{"compound": "amorphous In-Ga-Zn-O (In:Ga:Zn = 4:2:3)", "system": "O atom (bonded to 2 In, 1 Ga and 1 Zn; 3.16 Å from the defect) at an O vacancy (charge 0; the missing O was bonded to 3 In; nearest metals In at 1.5 Å, In at 2.1 Å, In at 2.5 Å, Zn at 2.8 Å and Zn at 3.3 Å)", "method": "r2SCAN", "remark": "not checked against measurements; a learned potential made the glass; with the core hole its sign may differ", "initial-state O 1s binding-energy shift (relative to its element's mean in the defect-free film) [eV]": 0.36, "initial-state O 1s binding-energy shift (relative to the same atom without the defect) [eV]": 0.07}
{"compound": "reduced-density amorphous InGaZnO₄ (ρ = 4.75 g cm⁻³)", "system": "O atom (bonded to 3 Ga; 2.81 Å from the defect) at interstitial H (charge -1; as H on metal; nearest metals Ga at 1.5 Å, Ga at 3.6 Å, Ga at 3.6 Å and Zn at 3.9 Å)", "method": "r2SCAN", "remark": "not checked against measurements; a learned potential made the glass; usually not the lowest form at this charge; without the cell's charged background, about 0.2 eV higher per unit of positive charge; with the core hole its sign may differ", "initial-state O 1s binding-energy shift (relative to its element's mean in the defect-free film) [eV]": -0.01, "initial-state O 1s binding-energy shift (relative to the same atom without the defect) [eV]": -0.34}
{"compound": "amorphous In-Ga-Zn-O (In:Ga:Zn = 1:1:2)", "system": "O atom (bonded to 1 In, 1 Ga and 1 Zn; to 1 In, 1 Ga and 2 Zn without the defect; 1.88 Å from the defect) at interstitial H (charge -1; as a hydroxyl; nearest metals In at 2.5 Å, In at 2.6 Å, In at 2.8 Å, Zn at 2.8 Å and Ga at 3.0 Å)", "method": "r2SCAN", "remark": "not checked against measurements; a learned potential made the glass; metals trap two of the electrons, and in HSE06 such forms are almost never as stable as charge +1; includes a lasting rearrangement of the glass; without the cell's charged background, about 0.2 eV higher per unit of positive charge; with the core hole its sign may differ", "initial-state O 1s binding-energy shift (relative to its element's mean in the defect-free film) [eV]": -0.13, "initial-state O 1s binding-energy shift (relative to the same atom without the defect) [eV]": -0.23}
{"compound": "amorphous indium-zinc oxide (1:1 In:Zn)", "system": "O atom (bonded to 4 In; 2.97 Å from the defect) at interstitial H (charge -1; as H on metal; nearest metals Zn at 1.7 Å, In at 1.9 Å, Zn at 2.5 Å, Zn at 3.2 Å and In at 3.3 Å)", "method": "r2SCAN", "remark": "not checked against measurements; a learned potential made the glass; usually not the lowest form at this charge; without the cell's charged background, about 0.2 eV higher per unit of positive charge; with the core hole its sign may differ", "initial-state O 1s binding-energy shift (relative to its element's mean in the defect-free film) [eV]": 0.03, "initial-state O 1s binding-energy shift (relative to the same atom without the defect) [eV]": -0.22}
{"compound": "amorphous In-Ga-Zn-O (In:Ga:Zn = 5:1:3)", "system": "O atom (bonded to 1 In, 1 Ga and 2 Zn; 2.56 Å from the defect) at an O vacancy (charge 0; the missing O was bonded to 3 In and 1 Ga; nearest metals In at 2.0 Å, In at 2.1 Å, In at 2.3 Å, Ga at 2.6 Å and In at 3.5 Å)", "method": "r2SCAN", "remark": "not checked against measurements; a learned potential made the glass; it may ionize in a larger cell; with the core hole its sign may differ", "initial-state O 1s binding-energy shift (relative to its element's mean in the defect-free film) [eV]": 0.19, "initial-state O 1s binding-energy shift (relative to the same atom without the defect) [eV]": 0.28}
{"compound": "amorphous In-Ga-Zn oxide (In:Ga:Zn = 3:1:2)", "system": "O atom (bonded to 1 In and 2 Zn; 3.54 Å from the defect) at an O vacancy (charge +2; the missing O was bonded to 1 In, 1 Ga and 2 Zn; nearest metals Zn at 2.6 Å, Zn at 2.9 Å, Ga at 3.1 Å, In at 3.1 Å and In at 3.4 Å)", "method": "r2SCAN", "remark": "not checked against measurements; a learned potential made the glass; includes a lasting rearrangement of the glass; without the cell's charged background, about 0.2 eV higher per unit of positive charge; with the core hole its sign may differ", "initial-state O 1s binding-energy shift (relative to its element's mean in the defect-free film) [eV]": 0.03, "initial-state O 1s binding-energy shift (relative to the same atom without the defect) [eV]": 0.20}
{"compound": "amorphous In-Ga-Zn-O (In:Ga:Zn = 1:3:2)", "system": "O atom (bonded to 2 Ga and 2 Zn; to 2 Ga and 1 Zn without the defect; 3.08 Å from the defect) at an O vacancy (charge +2; the missing O was bonded to 1 In and 2 Ga; nearest metals Ga at 2.2 Å, In at 2.6 Å, Ga at 3.0 Å, Zn at 3.4 Å and In at 3.5 Å)", "method": "r2SCAN", "remark": "not checked against measurements; a learned potential made the glass; includes a lasting rearrangement of the glass; without the cell's charged background, about 0.2 eV higher per unit of positive charge; with the core hole its sign may differ", "initial-state O 1s binding-energy shift (relative to its element's mean in the defect-free film) [eV]": 0.28, "initial-state O 1s binding-energy shift (relative to the same atom without the defect) [eV]": 0.17}
{"compound": "amorphous In-Ga-Zn-O (In:Ga:Zn = 10:1:1)", "system": "O atom (bonded to 4 In; to 3 In without the defect; 2.90 Å from the defect) at interstitial H (charge +1; as a hydroxyl; nearest metals In at 2.5 Å, In at 2.6 Å, In at 2.8 Å, In at 2.9 Å and In at 2.9 Å)", "method": "r2SCAN", "remark": "not checked against measurements; a learned potential made the glass; the structure isn't a minimum in HSE06; includes a lasting rearrangement of the glass; without the cell's charged background, about 0.2 eV higher per unit of positive charge; with the core hole its sign may differ", "initial-state O 1s binding-energy shift (relative to its element's mean in the defect-free film) [eV]": 0.19, "initial-state O 1s binding-energy shift (relative to the same atom without the defect) [eV]": 0.27}